With r²SCAN, we obtain for ZnAgIrLa2 (space group P21/m) a wavelength (dip in reflectance) of 460 nm and a reflectance (dip in reflectance) of 46 %.
With r²SCAN, we obtain for NbNiPt5 (space group P4/mmm) a wavelength (dip in reflectance) of 690 nm and a reflectance (dip in reflectance) of 53 %.
Calculations on Zn5Ag7Sc (space group Imm2) with r²SCAN yield a wavelength (dip in reflectance) of 410 nm and a reflectance (dip in reflectance) of 55 %.
Calculations on MgTiNiPt (space group F-43m) with r²SCAN yield a wavelength (dip in reflectance) of 510 nm and a reflectance (dip in reflectance) of 43 %.
Calculations on InCu2Tb (space group Fm-3m) with r²SCAN yield a wavelength (dip in reflectance) of 440 nm and a reflectance (dip in reflectance) of 42 %.
Calculations on Fe5V4Ta (space group P4/mmm) with r²SCAN yield a wavelength (dip in reflectance) of 560 nm and a reflectance (dip in reflectance) of 47 %.
With r²SCAN, we obtain for BiPdMg2 (space group Pmma) a wavelength (dip in reflectance) of 480 nm and a reflectance (dip in reflectance) of 56 %.
Calculations on IrVB3 (space group Cmcm) with r²SCAN yield a wavelength (dip in reflectance) of 500 nm and a reflectance (dip in reflectance) of 49 %.
Calculations on IrRuNiV (space group Pmmm) with r²SCAN yield a wavelength (dip in reflectance) of 450 nm and a reflectance (dip in reflectance) of 68 %.
Calculations on Pd2Rh3Ti4 (space group C2/m) with r²SCAN yield a wavelength (dip in reflectance) of 620 nm and a reflectance (dip in reflectance) of 52 %.
With r²SCAN, we obtain for PtNi5Sc6 (space group Cmmm) a wavelength (dip in reflectance) of 540 nm and a reflectance (dip in reflectance) of 32 %.
Calculations on GaZn2MgBa (space group Imm2) with r²SCAN yield a wavelength (dip in reflectance) of 420 nm and a reflectance (dip in reflectance) of 51 %.